First-principles data

| Formula | Theory | Remark | Result |
|---|---|---|---|
| gas-phase reaction BiEt → Bi + Et | PBE0-D3(BJ) | not checked against measurements | ΔH_diss(298 K) of the bond 150.9 kJ mol⁻¹; ΔrS(298 K, 1 bar) 128 J/(mol K) |
| gas-phase reaction Cu(OAc)2 → Cu(OAc) + OAc | r2SCAN-D4//PBE0-D3(BJ) | not checked against measurements | ΔH_diss(298 K) of the bond 371.9 kJ mol⁻¹ |